We ran harmonic transition-state theory on optB88-vdW//rev-vdW-DF2 on the reaction CH3O* → HCHO* + H* on Al/Ru-terminated RuAl(110) (remark: the same calculation in rev-vdW-DF2 missed its lab check on barriers) and found that its log10 k_fwd (s⁻¹) at 200 °C is 5.7, its log10 k_fwd (s⁻¹) at 300 °C is 6.8, its log10 k_fwd (s⁻¹) at 400 °C is 7.7 and its base-10 logarithm of the per-site reverse rate constant in s⁻¹ at 300 °C and unit coverages is 6.2.
We ran harmonic transition-state theory on r2SCAN+rVV10//rev-vdW-DF2 on the reaction Ir(EtCp)(chd)* → Ir(EtCp)* + chd* on Ir(211) (chd: 1,3-cyclohexadiene) (remark: the same calculation in rev-vdW-DF2 missed its lab check on barriers; an adsorbate's ring lies on the surface, and has nearly left its metal; no saddle was found on the path) and found that its log10 k_fwd (s⁻¹) at 200 °C is 5.7, its log10 k_fwd (s⁻¹) at 300 °C is 7.2, its log10 k_fwd (s⁻¹) at 400 °C is 8.3 and its base-10 logarithm of the per-site reverse rate constant in s⁻¹ at 300 °C and unit coverages is -7.2.